At the r2SCAN level, Ti2NbSb [P42/mmc] shows a share of sunlight that a flat surface absorbs of 41 %, a plasmonic quality −ε1/ε2 at 633 nm of 0.04, a reflectance at 633 nm of 58 % and a transmittance of daylight through a film 10 nm thick of 20 %. At the r2SCAN+rVV10 level, ZrBe5 [P6/mmm] shows a share of sunlight that a flat surface absorbs of 47 %, a plasmonic quality −ε1/ε2 at 633 nm of 0.00 and a reflectance at 633 nm of 49 %. According to r2SCAN, ZrVP [I4/mmm] has a share of sunlight that a flat surface absorbs of 43 %, a plasmonic quality −ε1/ε2 at 633 nm of 0.00, a reflectance at 633 nm of 56 %, a transmittance of daylight through a film 10 nm thick of 17 %, a contrast of the reflectance between polarisations at 633 nm of 1 points and a mean ε2 of the transitions between bands from 800 to 2500 nm of 35.5. At the r2SCAN+rVV10 level, B2 tin(II) telluride shows a share of sunlight that a flat surface absorbs of 37 %, a plasmonic quality −ε1/ε2 at 633 nm of 0.00, a reflectance at 633 nm of 45 %, a transmittance of daylight through a film 10 nm thick of 14 % and a contrast of the reflectance between polarisations at 633 nm of 0 points. According to r2SCAN+rVV10, Hf2Zr2C3Cl2 [P-3m1] has a share of sunlight that a flat surface absorbs of 55 %, a plasmonic quality −ε1/ε2 at 633 nm of 0.01, a reflectance at 633 nm of 28 %, a transmittance of daylight through a film 10 nm thick of 62 % and a contrast of the reflectance between polarisations at 633 nm of 36 points. At the r2SCAN level, Ru2RhPt4H [I4/mmm] shows a share of sunlight that a flat surface absorbs of 20 %, a plasmonic quality −ε1/ε2 at 633 nm of 0.95, a reflectance at 633 nm of 77 %, a transmittance of daylight through a film 10 nm thick of 14 %, a contrast of the reflectance between polarisations at 633 nm of 1 points and a mean ε2 of the transitions between bands from 800 to 2500 nm of 89.6. At the r2SCAN+rVV10 level, Na2Hg3PbBi4 [P4/mmm] shows a share of sunlight that a flat surface absorbs of 16 %, a plasmonic quality −ε1/ε2 at 633 nm of 1.49, a reflectance at 633 nm of 82 %, a transmittance of daylight through a film 10 nm thick of 26 %, a contrast of the reflectance between polarisations at 633 nm of 12 points and a ratio of the second-greatest to the greatest of the three principal plasma energies of 1. At the r2SCAN level, CaAu3Ge [P4/nmm] shows a share of sunlight that a flat surface absorbs of 35 %, a plasmonic quality −ε1/ε2 at 250 nm of 0.08, a reflectance at 250 nm of 35 % and a transmittance of daylight through a film 10 nm thick of 33 %. At the r2SCAN level, SrPdZn [Pnma] shows a share of sunlight that a flat surface absorbs of 39 %, a plasmonic quality −ε1/ε2 at 250 nm of 0.38, a reflectance at 250 nm of 35 %, a transmittance of daylight through a film 10 nm thick of 31 % and a contrast of the reflectance between polarisations at 250 nm of 8 points. At the r2SCAN level, BaNi2Si2 [I4/mmm] shows a share of sunlight that a flat surface absorbs of 44 %, a plasmonic quality −ε1/ε2 at 555 nm of 0.37, a reflectance at 555 nm of 44 %, a transmittance of daylight through a film 10 nm thick of 49 %, a contrast of the reflectance between polarisations at 555 nm of 16 points and a ratio of the second-greatest to the greatest of the three principal plasma energies of 1. According to r2SCAN, ZrNiP [P63/mmc] has a share of sunlight that a flat surface absorbs of 52 %, a plasmonic quality −ε1/ε2 at 633 nm of 0.00, a reflectance at 633 nm of 44 %, a transmittance of daylight through a film 10 nm thick of 31 %, a contrast of the reflectance between polarisations at 633 nm of 6 points and a ratio of the second-greatest to the greatest of the three principal plasma energies of 0.84. According to r2SCAN, BaMg2Cd2 [P4/nmm] has a share of sunlight that a flat surface absorbs of 31 %, a plasmonic quality −ε1/ε2 at 532 nm of 0.50, a reflectance at 532 nm of 53 % and a transmittance of daylight through a film 10 nm thick of 42 %. According to r2SCAN+rVV10, In3NbS2 [P-6m2] has a share of sunlight that a flat surface absorbs of 29 %, a plasmonic quality −ε1/ε2 at 633 nm of 0.46, a reflectance at 633 nm of 72 %, a transmittance of daylight through a film 10 nm thick of 29 %, a contrast of the reflectance between polarisations at 633 nm of 19 points and a ratio of the second-greatest to the greatest of the three principal plasma energies of 1. At the r2SCAN level, BaZn13 [Fm-3c] shows a share of sunlight that a flat surface absorbs of 32 %, a plasmonic quality −ε1/ε2 at 555 nm of 0.31, a reflectance at 555 nm of 67 %, a transmittance of daylight through a film 10 nm thick of 11 %, a contrast of the reflectance between polarisations at 555 nm of 0 points and a ratio of the second-greatest to the greatest of the three principal plasma energies of 1. At the r2SCAN level, Mg2Zr2S5 [P-3m1] shows a share of sunlight that a flat surface absorbs of 72 %, a plasmonic quality −ε1/ε2 at 633 nm of 0.00 and a reflectance at 633 nm of 14 %. At the r2SCAN level, SrCa3Pt [I4mm] shows a share of sunlight that a flat surface absorbs of 34 %, a plasmonic quality −ε1/ε2 at 633 nm of 1.26, a reflectance at 633 nm of 68 %, a transmittance of daylight through a film 10 nm thick of 55 %, a contrast of the reflectance between polarisations at 633 nm of 5 points and a ratio of the second-greatest to the greatest of the three principal plasma energies of 0.91. At the r2SCAN level, MgCuGa [Imma] shows a share of sunlight that a flat surface absorbs of 26 %, a plasmonic quality −ε1/ε2 at 532 nm of 0.93, a reflectance at 532 nm of 73 % and a transmittance of daylight through a film 10 nm thick of 16 %. At the r2SCAN level, Th4SbTe3 [Im-3m] shows a share of sunlight that a flat surface absorbs of 52 %, a plasmonic quality −ε1/ε2 at 800 nm of 0.13, a reflectance at 800 nm of 52 %, a transmittance of daylight through a film 10 nm thick of 36 %, a contrast of the reflectance between polarisations at 800 nm of 0 points and a ratio of the second-greatest to the greatest of the three principal plasma energies of 1. At the r2SCAN level, LiTiNi2 [Fm-3m] shows a share of sunlight that a flat surface absorbs of 40 %, a plasmonic quality −ε1/ε2 at 350 nm of 0.27, a reflectance at 350 nm of 60 %, a transmittance of daylight through a film 10 nm thick of 23 %, a contrast of the reflectance between polarisations at 350 nm of 0 points and a ratio of the second-greatest to the greatest of the three principal plasma energies of 1. According to r2SCAN+rVV10, SrY2Te3Se3 [Pmmn] has a share of sunlight that a flat surface absorbs of 46 %, a plasmonic quality −ε1/ε2 at 1064 nm of 4.31, a reflectance at 1064 nm of 71 %, a transmittance of daylight through a film 10 nm thick of 76 %, a contrast of the reflectance between polarisations at 1064 nm of 68 points and a ratio of the second-greatest to the greatest of the three principal plasma energies of 0.96. According to r2SCAN, Mg3Pt3ZnGe3 [P3m1] has a share of sunlight that a flat surface absorbs of 38 %, a plasmonic quality −ε1/ε2 at 633 nm of 0.61, a reflectance at 633 nm of 56 %, a transmittance of daylight through a film 10 nm thick of 48 %, a contrast of the reflectance between polarisations at 633 nm of 14 points and a ratio of the second-greatest to the greatest of the three principal plasma energies of 1. At the r2SCAN level, Li2ZnGe3 [P3m1] shows a share of sunlight that a flat surface absorbs of 53 %, a plasmonic quality −ε1/ε2 at 250 nm of 0.93, a reflectance at 250 nm of 65 %, a transmittance of daylight through a film 10 nm thick of 15 %, a contrast of the reflectance between polarisations at 250 nm of 2 points and a ratio of the second-greatest to the greatest of the three principal plasma energies of 1. According to r2SCAN, beta′-AuZn has a share of sunlight that a flat surface absorbs of 18 %, a plasmonic quality −ε1/ε2 at 633 nm of 1.00, a reflectance at 633 nm of 69 %, a transmittance of daylight through a film 10 nm thick of 28 %, a contrast of the reflectance between polarisations at 633 nm of 0 points and a ratio of the second-greatest to the greatest of the three principal plasma energies of 1. According to r2SCAN, SrNi2As2 [I4/mmm] has a share of sunlight that a flat surface absorbs of 43 % and a transmittance of daylight through a film 200 nm thick of 0.0 %.